Simulation summary

According to r2SCAN+rVV10, the reaction SbH3(g) → SbH2* + H* (dissociative adsorption; SbH2 goes to the In atom and H to the As atom) at two bonded surface atoms (bare In and bare As) on clean InAs (110) (1.57 nm² supercell) (remark: not checked against measurements) has an adsorption energy before reaction (negative if bound) of -0.60 eV, a reaction energy (from the separated reactants to the product) of -0.58 eV and a reaction energy (from the separated reactants to the product, at the best site found) of -0.93 eV.
At the HSE06-D3(BJ)//r2SCAN+rVV10 level, the etch step (*Si)2(*SiBr)SiBr + F2(g) → (*Si)2SiBrF + *SiBrF (F2 breaking the Si-Si dimer bond) on Si(100)-(2×1), with one Br on each dimer atom (1.18 nm² cell) (remark: not checked against measurements) shows an adsorption energy before reaction (negative if bound) of 0.05 eV, a reaction energy (from the separated reactants to the product) of -6.06 eV and a reaction energy (from the separated reactants to the product, at the best site found) of -6.26 eV.
At the RPBE//r2SCAN+rVV10 level, the etch step (*Ge)GeHCl2 + H2O(g) → *GeH + GeHCl2(OH)(g) (H2O breaking the last Ge-Ge back bond) on Ge(111), with one H on each top Ge atom (1.25 nm² cell) (remark: not checked against measurements) shows an adsorption energy before reaction (negative if bound) of 0.02 eV, a reaction energy (from the separated reactants to the separated products) of 0.07 eV, a reaction energy (from the separated reactants to the adsorbed products, before desorption) of 0.33 eV and a desorption energy of the gaseous product of -0.27 eV.
According to HSE06-D3(BJ)//r2SCAN+rVV10, the reaction B-N-H* + SiH2Cl2 → B-N-SiH2Cl* + HCl (next cycle's ligand exchange; following N-H* + BCl3 → N-BCl2* + HCl and then N-BCl2* + NH3 → N-BCl(NH2)* + HCl and then N-BCl(NH2)* + NH3 → N-B(NH2)2* + HCl; the grafted B is bonded to one NH of the surface) on β-phase Si3N4(0001) at coverages of 6.0 NH2 nm⁻² and 6.0 NH nm⁻² (cell area 1.50 nm²) (remark: not checked against measurements) has an adsorption energy before reaction (negative if bound) of -0.74 eV, a reaction energy (from the separated reactants to the separated products) of 0.20 eV, a reaction energy (from the separated reactants to the separated products, at the best site found) of 0.08 eV, a reaction energy (from the separated reactants to the adsorbed products, before desorption) of -1.01 eV and a desorption energy of the gaseous product of 1.21 eV.
At the rev-vdW-DF2//r2SCAN+rVV10 level, the reaction Zr(NMe2)4 → Zr(NMe2)3* + NMe2* (dissociative adsorption) on uncovered TiN(100) surface (1.16 nm² supercell) (remark: not checked against measurements; its electronic state is in doubt) shows an adsorption energy before reaction (negative if bound) of -2.67 eV, a reaction energy (from the separated reactants to the product) of -2.18 eV and a reaction energy (from the separated reactants to the product, at the best site found) of -2.24 eV.
At the RPBE//r2SCAN+rVV10 level, the reaction Ta-O-H* + SiH(NMe2)3 → Ta-O-SiH(NMe2)2* + HNMe2 (next cycle's ligand exchange; following O-H* + TaCl5 → O-TaCl4* + HCl and then O-TaCl4* + H2O → O-TaCl3(OH)* + HCl and then O-TaCl3(OH)* + H2O → O-TaCl2(OH)2* + HCl and then O-TaCl2(OH)2* + H2O → O-TaCl(OH)3* + HCl and then O-TaCl(OH)3* + H2O → O-Ta(OH)4* + HCl; the grafted Ta is bonded to one O and one OH of the surface) on α-cristobalite SiO2(101) with 4.9 single silanols per nm² (1.63 nm² cell) (remark: not checked against measurements) shows an adsorption energy before reaction (negative if bound) of 0.16 eV, a reaction energy (from the separated reactants to the separated products) of -0.66 eV, a reaction energy (from the separated reactants to the separated products, at the best site found) of -0.51 eV, a reaction energy (from the separated reactants to the adsorbed products, before desorption) of -0.34 eV and a desorption energy of the gaseous product of -0.32 eV.
According to rev-vdW-DF2//r2SCAN+rVV10, the ligand transfer F* + SiCl(CH3)3 → Cl* + SiF(CH3)3, which hands Cl to a top Al atom (originally bonded to 2 O and 2 F) on amorphous Al2O3 with 7.2 F per nm² (1.11 nm² cell) (remark: not checked against measurements; one patch of a glass that a learned potential made; the surface is metastable, as it has a lower form) has an adsorption energy before reaction (negative if bound) of -0.78 eV, a reaction energy (from the separated reactants to the separated products) of -0.12 eV, a reaction energy (from the separated reactants to the adsorbed products, before desorption) of -0.46 eV and a desorption energy of the gaseous product of 0.35 eV.
At the HSE06-D3(BJ)//r2SCAN+rVV10 level, the reaction Al(CH3)3(g) + H* → Al(CH3)2* + CH4(g) (exchange with a surface group; the molecule's C atom bonds to the surface group's H atom, and the rest of the molecule stays on the surface) at a surface N adatom on H-covered InN(0001)-(2×2) surface with N adatoms (1.30 nm² supercell) (remark: not checked against measurements) shows an adsorption energy before reaction (negative if bound) of -2.18 eV, a reaction energy (from the separated reactants to the separated products) of -1.38 eV, a reaction energy (from the separated reactants to the adsorbed products, before desorption) of -1.66 eV and a desorption energy of the gaseous product of 0.28 eV.
According to rev-vdW-DF2//r2SCAN+rVV10, the reaction O-H* + Ga(acac)3 → O-Ga(acac)2* + Hacac (first ligand exchange) on hydroxylated β-Ga2O3(010), with 5.8 terminal OH and 5.8 bridging OH per nm² (1.37 nm² cell) (remark: not checked against measurements; a bond of the adsorbed molecule has already changed; that state lies past the path's highest saddle) has an adsorption energy before reaction (negative if bound) of -1.11 eV.
According to RPBE//r2SCAN+rVV10, the reaction O-Ti(OiPr)3* + H2O → O-Ti(OH)(OiPr)2* + iPrOH (co-reactant's ligand exchange; following O-H* + Ti(OiPr)4 → O-Ti(OiPr)3* + iPrOH; the grafted Ti is bonded to two O and one OH of the surface) on hydroxylated monoclinic ZrO2 (001) with a bridging OH density of 7.5 nm⁻² (cell area 1.07 nm²) (remark: not checked against measurements) has an adsorption energy before reaction (negative if bound) of -0.32 eV, a reaction energy (from the separated reactants to the separated products) of -0.16 eV, a reaction energy (from the separated reactants to the adsorbed products, before desorption) of 0.14 eV and a desorption energy of the gaseous product of -0.30 eV.
At the RPBE//r2SCAN+rVV10 level, the reaction SiH3(NiPr2) → SiH3* + NiPr2* (dissociative adsorption) on bare InP(110) (1.47 nm² cell) (remark: not checked against measurements) shows an adsorption energy before reaction (negative if bound) of 0.72 eV, a reaction energy (from the separated reactants to the product) of 1.02 eV and a reaction energy (from the separated reactants to the product, at the best site found) of 0.84 eV.
According to RPBE//r2SCAN+rVV10, the reaction O-H* + TiCl4 → O-TiCl3* + HCl (first ligand exchange) on hydroxylated hexagonal-phase La2O3 (0001) (OH coverage = 10.0 nm⁻²) (1.20 nm² supercell) (remark: not checked against measurements; other bonds change too) has an adsorption energy before reaction (negative if bound) of -1.67 eV.